{"formula": "MnNiC2O6", "sg": "R-3, #148", "xc": "DFT (PBEsol)", "bulk modulus [GPa]": 126}
{"formula": "InGaSb2N4", "sg": "R3m, #160", "xc": "PET-OMAD-S (machine-learned potential)", "bulk modulus [GPa]": 91}
{"formula": "zinc-blende cadmium(II) selenide", "xc": "DFT (PBEsol)", "bulk modulus [GPa]": 52, "experiment": "CdSe (P63mc): bulk modulus 53 GPa"}
{"formula": "Hf3Ta2Ga3", "sg": "P6_3/mcm, #193", "xc": "PET-OMat-S (machine-learned potential)", "bulk modulus [GPa]": 140}
{"formula": "ordered Si0.875Ge0.125", "sg": "P-43m, #215", "xc": "DFT (r2SCAN)", "bulk modulus [GPa]": 94}
{"formula": "Sc2YN3", "sg": "C2/m", "xc": "PET-OMat-S (machine-learned potential)", "bulk modulus [GPa]": 175}
{"formula": "SrAlSnH", "sg": "P3m1", "xc": "DFT (r2SCAN)", "bulk modulus [GPa]": 45}
{"formula": "Na2TaNbO6", "sg": "Fm-3m, #225", "xc": "MACE-MPA-0 (machine-learned potential)", "bulk modulus [GPa]": 183}
{"formula": "In2AlP2As", "sg": "I-4m2, #119", "xc": "MACE-MPA-0 (machine-learned potential)", "bulk modulus [GPa]": 72}
{"formula": "NaSrSn2O6", "sg": "Cmmm", "xc": "MACE-MPA-0 (machine-learned potential)", "bulk modulus [GPa]": 105}
{"formula": "KSbP2", "sg": "Fd-3m, #227", "xc": "SevenNet-l3i5 (machine-learned potential)", "bulk modulus [GPa]": 117}
{"formula": "In2GaAlSb4", "sg": "R3m, #160", "xc": "PBE+D3(BJ)", "bulk modulus [GPa]": 46}
{"formula": "Ca3In2P4", "sg": "Pnnm, #58", "xc": "SevenNet-0 (machine-learned potential)", "bulk modulus [GPa]": 53}
{"formula": "Ag3Au3Sn2", "sg": "Pm, #6", "xc": "PET-OMat-S (machine-learned potential)", "bulk modulus [GPa]": 74}
{"formula": "K2TaNbO6", "sg": "P4/mmm, #123", "xc": "SevenNet-l3i5 (machine-learned potential)", "bulk modulus [GPa]": 180}
{"formula": "AlBa2NbO6", "sg": "P4/mmm", "xc": "MACE-MPA-0 (machine-learned potential)", "bulk modulus [GPa]": 144}
{"formula": "L12 ScGa3", "sg": "Pm-3m", "xc": "DFT (PBE)", "bulk modulus [GPa]": 74}
{"formula": "Sc2YAlO6", "sg": "R3, #146", "xc": "MACE-MPA-0+D3(BJ) (machine-learned potential)", "bulk modulus [GPa]": 176}
{"formula": "AuCu3OS", "sg": "R3m, #160", "xc": "DFT (PBE)", "remark": "doubtful", "bulk modulus [GPa]": 85}
{"formula": "Mg3Cd3Cu2O8", "sg": "Pmm2, #25", "xc": "SevenNet-l3i5 (machine-learned potential)", "bulk modulus [GPa]": 130}
{"formula": "fcc copper", "xc": "GFN1-xTB (tight binding)", "bulk modulus [GPa]": 72, "experiment": "bulk modulus 140 GPa (fcc)"}
{"formula": "NbNCl", "sg": "Pmn2_1, #31", "xc": "SevenNet-0 (machine-learned potential)", "bulk modulus [GPa]": 12}
{"formula": "zinc-blende magnesium sulphide", "xc": "DFT (PBEsol)", "bulk modulus [GPa]": 58, "experiment": "MgS (Fm-3m): bulk modulus 78.9 GPa"}
{"formula": "Na3SI", "sg": "Pm-3m", "xc": "DFT (PBE)", "bulk modulus [GPa]": 19}